* amorphous In-Zn oxide (In:Zn = 1:5), In atom (with a share of the trapped electrons; neighbours O at 2.13, 2.14, 2.17 and 2.20 Å; nearest metal Zn at 2.68 Å; 2.29 Å from the defect) at an O vacancy (charge 0; the missing O was bonded to 1 In and 4 Zn; nearest metals Zn at 1.7 Å, Zn at 1.7 Å, In at 2.3 Å, Zn at 2.3 Å and Zn at 2.4 Å): LAK on r2SCAN geometries (remark: such values missed their lab check, which had only other elements; a learned potential made the glass; it may ionize in a larger cell) indium-115 quadrupolar coupling C_Q 128 MHz, EFG asymmetry parameter η 0.86
* zincblende gallium monophosphide (space group F-43m), W_Ga: HSE06 hybrid DFT W–P nearest-neighbour bond length for charge +1 2.35 Å, W displacement from the ideal lattice site, charge state +1 0.06 Å, W–P nearest-neighbour bond length for charge 0 2.33 Å, W displacement from the ideal lattice site, charge state 0 0.01 Å, W–P nearest-neighbour bond length for charge -1 2.31 Å, W displacement from the ideal lattice site, charge state -1 0.02 Å
* antipolar orthorhombic (Pbca) Hf0.5Zr0.5O2 with uncompensated vacancies on 1.56% of the O sites, stress-free, one quasi-random Hf16Zr16O63 cell: r2SCAN+rVV10 (remark: not checked against measurements) shortest edge length of the pseudo-cubic unit cell 5.012 Å, intermediate axis length of the pseudocubic unit cell 5.056 Å, max(apc, bpc, cpc) 5.240 Å
* amorphous SiO2 with 4.1 OH per nm², O atom (in C7H9O2Si; bonded to C and Si) of the adsorbed product of the step O-SiPh(OMe)2* + H2O → O-SiPh(OH)(OMe)* + MeOH (earlier: SiPh(OMe)3 binds at O-H and loses OMe as MeOH), coverage 0.69 per nm²: HSE06 ΔSCF on r2SCAN+rVV10 geometries (remark: not checked against measurements; one small patch, and a learned potential made the glass; the surface is metastable, as it has a lower form; the product may have lower forms) core-level O 1s binding-energy shift (relative to O bonded to C and Si in gaseous SiPh(OMe)3) 0.42 eV
* β-trisilicon tetranitride, Rh_i, net spin 1 μB at charge -2 and 0 μB at charge -3: DD-r2SCAN (remark: one charge is never the lowest (negative U); the same atoms are lower as another defect; such values missed their lab check) reorganisation energy λ for q = -2, starting at the q = -3 equilibrium geometry 0.99 eV, electron–phonon coupling strength (Huang–Rhys factor) in charge state -2, from the geometry of charge state -3 21, ħΩ (charge -2, -2/-3 configuration coordinate) 41 meV, reorganisation energy λ for q = -3, starting at the q = -2 equilibrium geometry 1.42 eV, electron–phonon coupling strength (Huang–Rhys factor) in charge state -3, from the geometry of charge state -2 20, ħΩ (charge -3, -2/-3 configuration coordinate) 65 meV
* Ge-O bond breaking by H2O in the water-solvated GeCl2(OH)-OGeH3 cluster model of GeO2, 3 further explicit waters, in pure water, associative path: PBE0-D3(BJ)/SMD//B3LYP-D4 (remark: this method missed its lab check) G(TS4) − G(separated reactants) for Ge-O cleavage at 25 °C 31.3 kJ/mol, free energy of the product complex with respect to the isolated reactants at 25 °C 12.5 kJ/mol
* zinc-blende InP (space group F-43m), Co on In's site, charge -1, 3 unpaired electrons: DFT (PBEsol) Co self-force constant (same in all directions) 10.0 eV/Å²
* amorphous phase of ZrSiO4, reaction Si-O + H2O → Si-OH + H-O of one molecule with one Si-O bond, at the bond with the lowest transition state found: rev-vdW-DF2 on r2SCAN+rVV10 geometries (remark: barely checked against measurements; a learned potential made the glass; probably about 0.2 eV too low, to judge by coupled cluster on molecules; the search is unsure in glasses with a metal; includes the molecule's move from another atom, where it may react more easily) barrier to reaction from the molecule's energetically most favourable state beside the bond 0.80 eV
* transition-state structure for vapor-phase formation of CH4 and Si(NH2)(OSiH3)3 from NH3 and Si(CH3)(OSiH3)3, singlet path; second reactant: a molecular model of a methyl; surface modeled: a low-k organosilicate: ωB97X-D3(BJ) imaginary-mode wavenumber (magnitude) 1310 cm^-1, H–Si distance for the extra bond between the two reactants 1.98 Å, H-Si Mayer bond order (extra bond between the reactants) 0.14, sum of Hirshfeld charges on the atoms of the first reactant 0.24 e
* tetragonal (P42/nmc) HfO2 with Ti on 6.25% of the cation sites, clamped to the polar phase's (001) plane at -3% biaxial strain, in its own lowest orientation, one quasi-random Hf30Ti2O64 cell: r2SCAN+rVV10 (remark: this method missed its lab check; the tetragonal cell is distorted, and is tetragonal only on average) average low-frequency dielectric constant at constant strain 31.8, through-thickness static dielectric constant κ at constant strain, for a film with its fourfold axis along the normal 17.8, minimum principal value of the static relative permittivity tensor at fixed strain 17.7, intermediate principal low-frequency dielectric constant at constant strain, ionic plus electronic 33.0, largest principal static εr at constant strain 44.8
* cubic gallium monoarsenide (space group F-43m), substitutional S on the As site at a perfect screw dislocation, Burgers vector 1/2⟨110⟩, line along ⟨110⟩, core structure: glide set, reconstructed with a double period, one defect per 16.0 Å of line: dielectric-dependent r2SCAN hybrid on r2SCAN geometries (remark: the same calculation in r2SCAN missed its lab check in Si) segregation energy from the bulk (charge state +1) to the dislocation core (charge state -1), Fermi level at mid-gap, sign chosen so that positive means attraction 0.75 eV
* gas-phase dissociative electron attachment e⁻ + ScH(NHMe)2 → Sc(NHMe)2 + H⁻: B2GP-PLYP-D3(BJ)//ωB97X-D3(BJ) (remark: not checked against measurements) thermodynamic threshold (T = 0 K) 2.59 eV
* single Fe adatom on monolayer MoS2: HSE06//r2SCAN+rVV10 (remark: the same calculation in r2SCAN+rVV10 missed its lab check on barriers) lowest-barrier direction's hop activation energy 0.526 eV
* bixbyite In2O3 (space group Ia-3), interstitial F next to interstitial H, in its lowest form at each charge: DD-r2SCAN (remark: not checked against measurements) lowest principal elastic dipole moment at charge 0 (positive sign: defect expands the lattice) 6.1 eV, median of the three elastic dipole tensor eigenvalues for the defect with charge 0 (positive when the crystal tends to expand) 11.9 eV, maximum eigenvalue of the elastic dipole tensor Pij for q = 0 (positive = expansive) 15.1 eV
* free-standing (001) slab of polar orthorhombic (Pca21) Hf0.5Zr0.5O2 with 6 cation layers, polar axis c, Hf and Zr in alternate planes, 1×2 cell, with 2 × (OH⁻ added on the positive face and H⁺ added on the negative face), doped with 1 Ge for Hf per 53 Å² cell, dopants in the outermost cation layer at the polarization's negative face: one-shot HSE06 on r2SCAN+rVV10 orbitals and geometries (remark: not checked against measurements; includes a lasting rearrangement of the host; sensitive to the arrangement of H; the k-mesh can miss a band edge) IP of the P+ surface 7.56 eV, E_vac − E_VBM at the negative polar surface 7.88 eV, electron affinity E_vac − EC on the side with positive bound polarization charge 2.19 eV, χ (P⁻ surface) 2.52 eV, theoretical bandgap (counting any surface states) 5.36 eV
* a free-standing (111) film of 2 cation layers cut from non-polar orthorhombic (Pbcn) ZrO2, indexed on a 5.0 × 5.6 × 5.2 Å cell, bare: one-shot HSE06 on r2SCAN+rVV10 orbitals and geometries (remark: not checked against measurements; the Pbcn crystal isn't quite a minimum; it may have no barrier to the lower form; only metastable; the k-mesh can miss a band edge) VBM depth below the mean vacuum level of the two faces 7.84 eV, electron affinity averaged over both surfaces 2.22 eV, theoretical bandgap (counting any surface states) 5.62 eV